When orthorhombic RuMgP [Pnma] is calculated with DFT (r2SCAN), the Ru NQCC (absolute value) is 30.4 MHz, the position of the highest-frequency peak in the ruthenium NQR spectrum is 8.55 MHz, the V_zz at the P nucleus is 4.09 ×10²¹ V/m² and the quadrupole asymmetry parameter for phosphorus is 0.57. We ran r2SCAN+rVV10 on monoclinic Ga6CaTe10 [C2] and found that its ΔE_f is -0.57 eV per atom. When rhombohedral CeHO [R-3m] is calculated with DFT (r2SCAN), the number of 1s electrons per hydrogen atom in filled states is 1.2 and the barycentre of the filled part of the H 1s band referenced to the valence band edge E_v is -4.00 eV. When monoclinic Zn2Pd4Y3 [C2/m] is calculated with DFT (r2SCAN), the V_zz at the Zn nucleus is 4.60 ×10²¹ V/m², the quadrupole asymmetry parameter for zinc is 0.66, the Zn NQCC (absolute value) is 13.6 MHz and the position of the highest-frequency peak in the zinc NQR spectrum is 3.80 MHz.